Computed values

Within r2SCAN meta-GGA, interstitially incorporated Ti in amorphous Si₂N₂O (charge 0, mean over cells' lowest sites) (remark: this method missed its lab check; a learned potential made the glass; the guest binds to a flaw of the glass in some cells) is found to have a minimum interatomic distance to Ti of 1.90 Å.
Within r2SCAN meta-GGA, interstitially incorporated Ti in amorphous SiO₂ (charge +2, mean over cells' lowest sites) (remark: this method missed its lab check; a learned potential made the glass) is found to have a minimum interatomic distance to Ti of 2.11 Å.
Titanium on the silicon sublattice at the Si-core 30° Shockley partial dislocation in CSi (space group F4̄3m) (Burgers vector 1/6⟨112⟩, line along ⟨110⟩, glide plane (111), core structure: glide set, with its core atoms paired along the line, one defect per 12.3 Å of line) was studied in r2SCAN meta-GGA, where its nearest-neighbor distance of Ti in bulk, q = 0 equals 2.00 Å, its Löwdin atomic charge on Ti in the bulk (q = 0) equals 1.16 e and its bulk defect relaxation volume (q = 0) equals 5.3 Å^3.